PBEsol run on orthorhombic osmium sesquisilicide (Pbcn, orthorhombic), +1.5% biaxial strain in the (001) plane finished: maximum first-shell bond length around osmium = 3.096 Å, ε_⊥ (normal to the (001) plane) = -1.040 %
PBEsol run on monoclinic OsSSb (P2_1/c, monoclinic), +3% uniaxial strain along [100] finished: maximum first-shell bond length around osmium = 2.814 Å, ⟨ε_⊥⟩ = -0.654 %